Calculated properties

Compound & Symmetry & System & Method & Remark & Result \\
\hline
MgCu₄Sn & F4̄3m & -2% (001) biaxial strain & DFT-HSE06 & - & theoretical band gap 0.00 eV \\
CoCd₂O₃ & Cc & - & DFT-HSE06 & not the ground state & largest on-site spin moment 2.576 μ_B \\
GdIr₂Ga₂ & I4/mmm & +1% [001] uniaxial strain & DFT-PBEsol & without LO-TO splitting & top zone-centre optical mode 264 1/cm \\
Rb₂K₃AuO₂Te & Pmm2 & - & DFT-r2SCAN & - & static dielectric constant ε0 7.2 \\
MnCo₂Pd & P4mm & at 3 GPa & DFT-r2SCAN & - & magnetic moment 1.97 μ_B/atom \\
SnSe2 & R3m & - & vdW-DF2 & doubtful: it relaxed to a cell whose proportions differ from the given one's by over 8% & electronic DOS in a window of about ±0.2 eV centered on the Fermi energy 0.670 states/eV per atom; mean Fermi velocity ⟨vF⟩ 4.946 10⁵ m/s \\
Cs₂HgClBr₃ & Immm & - & DFT-r2SCAN & - & a 5.522 Å; length of lattice vector b 5.613 Å; length of lattice vector c 17.55 Å; density ρ 4.526 g cm⁻³; average nearest-neighbor distance 3.011 Å \\
TaMo₇ & I4/mmm & - & DFT-r2SCAN & - & electronic DOS in a window of about ±0.2 eV centered on the Fermi energy 0.502 states/eV per atom \\